First-principles data

With HSE06, we obtain for the V_{N}–O_{N} pair in alpha-GaN (net spin 1 μB at charge +1 and 0 μB at charge 0) (remark: such energies were too low in their lab check) a vertical excitation energy from the defect level to the CBM, initial charge state 0 of 1.44 eV and a vertical emission energy for radiative capture of a hole by the defect in charge state 0 of 1.77 eV.

With r²SCAN+rVV10, we obtain for a wurtzite-phase Al₀.₆₇Sc₀.₃₃N(0001) layer between two molybdenum (110) contacts held at the same potential (8 cation planes thick, ordered alloy with zigzag chains of the rarer cation, bcc Mo strained to fit the film, single domain, with Si in place of all the outermost cations at its top interface, polarized away from the top interface) (remark: not checked against measurements; an interface reacted) a mid-film out-of-plane polarization as a fraction of the bulk value of 102 %.

Calculations on the Ge_{Si}–F_{C} pair in 4H-SiC (4H polytype, charge -1, on the C site with 4 Si at 1.88 to 1.90 Å and the Si site with 4 C at 1.88 to 1.89 Å, atom: Ge with 3 C at 1.95 to 2.06 Å and 1 F at 2.48 Å, part of the defect) with HSE06 ΔSCF on r²SCAN geometries (remark: such values missed their lab check) yield a Ge 2p core-level shift with respect to Ge_Si in the 0 charge state of -0.89 eV.

Calculations on the second transition state in the aqueous cleavage of the Si-O bond of Si(CH3)(OH)2-OSiH3 (a cluster model of a low-k organosilicate) by H2O2 (keeping its O-O bond) (3 further explicit waters, etchant at 1 mol/L, associative path; at this point: H transfer) with B3LYP-D4/C-PCM yield a Si–O distance to the leaving group of 1.908 angstrom and a magnitude of the imaginary vibrational frequency of 559 cm⁻¹.

Calculations on Si-doped InGaZnO₄ (R3m, 4% of Zn sites, 4.9×10²⁰ cm⁻³) (crystal with Ga and Zn in separate layers, periodic array of neutral dopants, at the undoped r2SCAN lattice, site symmetry m, no spin-orbit coupling) with r2SCAN (remark: the same calculation in HSE06 missed its lab check) yield a calculated doping-induced band gap change between the host-like band edges of -0.032 eV.

With LAK on r²SCAN geometries, we obtain for an O atom (bonded to 4 In at 2.09 to 2.28 Å) in amorphous In-Ga-Zn-O (In:Ga:Zn = 3:1:1) (defect-free, quenched sample 5) (remark: such values missed their lab check; a learned potential made the glass) an electric quadrupole coupling constant C_Q of the O-17 nucleus of -1.20 MHz.

With r2SCAN, we obtain for an added hydrogen atom in amorphous TaC (in one cell, at the most stable site, with nearby atoms Ta 1.97, Ta 2.02, Ta 2.03 Å away, without zero-point energy) (remark: not checked against measurements; a learned potential made the glass) a solution energy Es per dissolved atom at the energetically preferred site, from H₂ gas of -0.37 eV.

With RPBE//r²SCAN+rVV10, we obtain for the reaction O-H* + SiMe3Cl + NH3 → O-SiMe3* + NH3·HCl (first ligand exchange) on α-cristobalite SiO₂(101) with 4.9 Q3 silanols (single Si-OH) per nm² (1.63 nm² cell) (remark: r2SCAN+rVV10 missed its lab check on barriers; a higher saddle may lie on the way; the saddle covers only a later part of the step; the saddle covers only part of the step) a reverse activation energy from the adsorbed products of 1.28 eV.

Calculations on an O atom (neighbours Ga at 1.88 Å (which has 4 O), Zn at 1.95 Å (4 O), Zn at 1.99 Å (4 O)) in amorphous gallium zinc oxide with an atomic Ga:Zn ratio of 1:2 (defect-free, quenched sample 2, 1 eV broadening, energy scale calibrated to ZnO's measured peak) with r²SCAN with half a core hole (remark: not checked against measurements; a learned potential made the glass) yield a σ_peak (O K-edge absorption, 1st of 2 peaks) of 1.17 Mb and a maximum cross-section σ_max of O K-edge absorption peak 2 of 2 of 0.48 Mb.

With PBEsol ΔSCF on r²SCAN+rVV10 geometries, we obtain for a C atom (in C10H14CuO4; bonded to 3 H and C; one of 4 alike) of the adsorbed product of the step Cu(acac)2 → Cu(acac)* + acac* on bare Cu(111) slab (coverage 1.14 per nm²) (remark: its lab check passed, but had no case like this; the product may have lower forms; the hole is probably overscreened in this small cell) a C 1s core-level binding energy relative to EF (calibrated against one experimental peak) of 284.78 eV.

With r2SCAN, we obtain for Ti on Al's site next to interstitial H in wurtzite AlN in P63mc (net spin 1 μB at charge +1 and 0 μB at charge 0, in a metastable form at charge 0) (remark: one charge is never the lowest (negative U); a lower electronic state was found) a configuration coordinate displacement ΔQ for the +1/0 transition of 2.13 amu^½ Å and a ΔR_max between charge states +1 and 0 of 0.23 angstrom.

Calculations on the point defect Hf_{Ru} in Ru₂Al₃ in I4/mmm, tetragonal with r2SCAN yield a QTAIM atomic charge q(Hf) of 1.08 e, a Hf magnetic moment of 0 μB, a relaxation volume ΔV_rel of 10.9 Å3, a minimum Hf-Ru distance of 2.62 angstrom and a minimum Hf-Al distance of 2.76 angstrom.

Calculations on a Ga atom (bonded to 4 O; 2.43 Å from the defect) at interstitial H (charge -1; as a hydroxyl; nearest metals Ga at 2.4 Å, Ga at 2.6 Å, Zn at 2.7 Å, Ga at 2.8 Å and Ga at 2.8 Å) in amorphous gallium zinc oxide with an atomic Ga:Zn ratio of 1:1 with r2SCAN (remark: such values missed their lab check; a learned potential made the glass; metals trap two of the electrons) yield a ⁷¹Ga quadrupolar coupling constant C_Q of 19.8 MHz and a quadrupolar asymmetry of 0.45.

Calculations on a surface O atom (bonded to Ga, and to Zr of the adsorbate; 0.3 Å below the adsorbate-free surface's top heavy atom) beside the adsorbed product of the step O-H* + O-Zr(C5H5)(NMe2)2* → (O)2Zr(C5H5)(NMe2)* + HNMe2 (earlier: ZrCp(NMe2)3 binds at O-H and loses NMe2 as HNMe2) on amorphous InGaZnO4 with 6.9 OH per nm² (coverage 0.86 per nm²) with r²SCAN ΔSCF on r²SCAN+rVV10 geometries (remark: its lab check passed, but had no case like this; one small patch, and a learned potential made the glass; the surface is metastable, as it has a lower form; the product may have lower forms) yield an O 1s binding energy (referenced to the vacuum level of the adsorbate-free surface, calibrated to one measured line) of 534.47 eV, an O 1s relative binding energy (substrate line set to zero) of -0.08 eV, an initial-state part of BE(O 1s) − BE(substrate O 1s) of -0.22 eV and a final-state component of the O 1s CLS (referenced to the substrate line) of 0.14 eV.

With r²SCAN+rVV10, we obtain for the (101) facet of monoclinic Hf₀.₅Zr₀.₅O₂ (space group P21/c) (with water at a chemical potential of -1.5 eV from a free molecule's energy at 0 K, lowest termination found) (remark: this method missed its lab check) a surface free energy of 1.63 J/m^2.

With HISS, we obtain for Ba on Hf's site next to a vacancy of O in monoclinic HfO2 in P21/c (on the O site with 3 Hf neighbours at a mean 2.08 Å, net spin 0 μB at charge 0 and 1 μB at charge -1) (remark: this method missed its lab check) an E(0/-) - E_VBM of 5.34 eV and an E_CBM - E(0/-) of 1.24 eV.